formula, system, theory, remark, "log10 of the net rate per site in s⁻¹, ignoring competing reactions (150 °C)", "log10 of the net rate per site in s⁻¹, ignoring competing reactions (250 °C)", "log10 of the net rate per site in s⁻¹, ignoring competing reactions (350 °C)"
amorphous SiO2 with 4.1 OH per nm², "reaction [C4H12NSi]* + Mo(CO)6 → [C4H12NSi]Mo(CO)5* + CO at a full inhibitor layer of bis(dimethylamino)dimethylsilane (bound by SiMe2(NMe2)2 + H* → SiC4H12N* + C2H7N; 2.1 per nm²), less one molecule per cell,, 1.45 nm² cell, gas at 10 Pa", transition-state theory on HSE06-D3(BJ)//r2SCAN+rVV10, not checked against measurements; an unconfirmed saddle; one patch of a glass that a learned potential made; the reference layer relaxed to a lower form; the slab has a lower form; with estimated vibrations, -14.4, -11.6, -9.7